DFT results

r2SCAN+rVV10, for the best-conducting or the mean polarisation predicts that Sn5Au4 (R3m, rhombohedral) has an energy of the lowest plasmon for the best-conducting or the mean polarisation of 12.06 eV. isotropic Eliashberg theory in r2SCAN predicts that Ir2LuSi2 (P4/nmm, tetragonal) has a superconducting temperature by isotropic Eliashberg theory of 2.8 K. DFT (r2SCAN) predicts that Ni2Zr2HfSc (Cmmm, orthorhombic) has a formation energy of -0.29 eV per atom. r2SCAN+rVV10 predicts that CaK2H2F2 (I4/mmm, tetragonal) has a theoretical band gap of 4.57 eV. DFT (r2SCAN) predicts that CsBTeS (C2/m) has an electronic permittivity of 3.86. DFT (r2SCAN) gives Sc2AlO6B (P21/m, monoclinic) a density of 3.32 g/cm³ and a cohesive energy of 6.87 eV/atom. DFT (r2SCAN) predicts that zinc hydroxyfluoride (Cc, monoclinic) has an electronic permittivity of 2.23, a lowest optical vibration at Γ of 69 cm⁻¹ and a highest vibration at Γ, with the longitudinal shift of 3707 cm⁻¹. hybrid DFT (HSE06) predicts that VLi2O2N (C2/m, monoclinic) has a theoretical least direct gap of 3.24 eV. r2SCAN+D4 gives AcHO (R-3m) a magnetic moment of 0.00 μB per atom. r2SCAN+rVV10 predicts that In4Cd5Ag2Se12 (P21, monoclinic) has a hole mass in the lightest direction of 1.45 mₑ, a hole mass in the heaviest direction of 2.50 mₑ, a density-of-states mass of the holes of 2.12 mₑ, a holes' distance to the next band at their edge of 0.02 eV, a holes' least distance to the next band, among the states near their edge of 0.00 eV and a distance from the holes' edge to the other spin's of 0.00 eV. DFT (r2SCAN) gives Ti2PbSrO6 (I4mm, tetragonal) a magnetic moment of 0.00 μB per atom. r2SCAN+rVV10 predicts that α-NaFeO2-type HfSrN2 (R-3m, rhombohedral) has a magnetic moment of 0.00 μB per atom.